TaSi2 (space group P6222), Rh on Si's site by PBEsol on r2SCAN geometries (remark: not checked against measurements) -> Rh impurity formation energy, referenced to bulk Rh and bulk Si 0.82 eV
C (space group Fd-3m), Sn on C's site next to a vacancy of C, in its lowest form at each charge by HSE06 hybrid DFT -> formation energy relative to the unstrained crystal at -1.5% hydrostatic volume strain, defect charge 0 457 meV, formation energy relative to the unstrained crystal at +1.5% hydrostatic volume strain, defect charge 0 -449 meV, strain-induced change in formation energy of the defect in charge state 0, most favourable orientation, (001) biaxial strain of -2% 1048 meV, strain-induced change in formation energy of the defect in charge state 0, most favourable orientation, (001) biaxial strain of +2% -1074 meV, change in defect formation energy at -1% strain under uniaxial stress along [110] for charge state 0, most favorable orientation 120 meV, change in defect formation energy at +1% strain under uniaxial stress along [110] for charge state 0, most favorable orientation -407 meV
the third intermediate in the aqueous oxidation of the Ge-Ge bond of Ge(OH)3-GeH3 (a cluster model of germanium) by peracetic acid with HF, 3 further explicit waters, etchant at 1 mol/L, its parts already together, multistep oxidation; at this point: adduct by ωB97M-V/SMD//B3LYP-D4 -> bond order (Wiberg) of the Ge–Ge linkage to the departing fragment 0.89, intrinsic atomic orbital (IAO) charge on the Ge center 1.33 e, IAO charge on the leaving Ge 0.28 e, WBI of the newly formed Ge–F bond 0.50
indium(III) phosphide (InP) (space group #216), periodically ordered alloy containing 1 Cd_In per 8 In lattice sites, electrically neutral F-43m cell of In7CdP8, shear loading along [11-2] on (111), fully relaxed apart from the imposed shear by GGA-PBEsol -> true (Cauchy) shear stress when sheared by 1.4% 0.25 GPa, true (Cauchy) shear stress when sheared by 3.5% 0.62 GPa, true (Cauchy) shear stress when sheared by 7% 1.20 GPa, true (Cauchy) shear stress when sheared by 10.5% 1.74 GPa, true (Cauchy) shear stress when sheared by 14% 2.24 GPa, true (Cauchy) shear stress when sheared by 17.5% 2.64 GPa
one H atom on free-standing monolayer 1H-MoS2 with one S vacancy in the upper face, at the transition state for passing through by r2SCAN+rVV10 -> vertical height above the monolayer's mid-plane -1.41 angstrom, net atomic charge of H from Bader analysis 0.02 e, PAW-sphere magnetic moment of H 0.00 μ_B, minimum interatomic distance d_min between guest hydrogen and the sheet's sulfur 1.46 angstrom, minimum interatomic distance d_min between guest hydrogen and the sheet's molybdenum 1.92 angstrom, maximum atomic displacement in the sheet 0.20 angstrom
the reaction Mo(PF3)6(g) + 2/3 O3(g) → Mo(s) + 2 POF3(g) + 4 PF3(g) by ωB97M-V with measured sublimation enthalpies (remark: this method missed its lab check) -> ΔH_298K for the reaction -4.81 eV
unsupported 8-cation-layer Hf0.5Zr0.5O2 (110) slab cleaved from the monoclinic P21/c phase, ordered in alternate Hf and Zr planes, surface peroxide formed by adding 1 O per face to a 38 Å² cell by one-shot HSE06 on r2SCAN+rVV10 orbitals and geometries (remark: not checked against measurements; the k-mesh can miss a band edge) -> ionization potential (IP) at the face with the higher vacuum level 7.18 eV, IE (lower-E_vac face) 7.09 eV, depth of the conduction band minimum below the higher of the two surface vacuum levels 2.06 eV, electron affinity (EA) on the lower-vacuum-level side 1.97 eV, computed energy band gap (counting any surface states) 5.11 eV
a 4-atom Mn cluster on a free monolayer of MoS2, with one top S in 16 missing, lowest heaped or upright form by r2SCAN+rVV10 -> shortest Mn-Mn internuclear distance in the cluster 2.39 angstrom, nearest-neighbor distance to a surface S atom 2.27 angstrom, qB(cluster) 1.57 e, Hirshfeld-partitioned net spin moment on the supported cluster 2.3 μ_B, cluster–support adhesion energy, E_adh (gas-phase cluster fixed in the adsorbed geometry as reference, positive for binding) 6.03 eV